Simulation summary

According to DFT-r2SCAN, an O atom (neighbours Ga at 1.88 Å (which has 4 O), Zn at 2.00 Å (4 O), Zn at 2.13 Å (4 O), In at 2.26 Å (4 O); 3.31 Å from the defect) at an O vacancy (charge +1; the missing O was bonded to 2 In and 1 Ga; nearest metals In at 1.9 Å, In at 2.2 Å, Ga at 2.9 Å, Ga at 3.2 Å and Zn at 3.2 Å) in low-density a-InGaZnO<sub>4</sub> (ρ = 5.53 g/cm³) (remark: not checked against measurements; a learned potential made the glass; this form is never the stable one in HSE06) has an isotropic ¹⁷O hyperfine coupling of -48.2 MHz, a principal ¹⁷O hyperfine value (smallest in size) of -36.3 MHz, a principal ¹⁷O hyperfine value (middle in size) of -36.4 MHz and a principal ¹⁷O hyperfine value (largest in size) of -72.1 MHz.
According to r2SCAN+rVV10, 2,2,6,6-tetramethyl-3,5-heptanedione (enol) adsorbed on amorphous SiO2 with 2.1 OSiMe3 and 2.1 OH per nm² (adsorbed without dissociation, 0.69/nm²) (remark: distant slab atoms move, so it may depend on the cell's size; one small patch, and a learned potential made the glass; the surface is metastable, as it has a lower form; at best metastable, as a reacted form is lower in r2SCAN+rVV10) has a net Bader charge on the adsorbate of 0.03 e and a vacuum level shift on adsorption of -0.83 eV.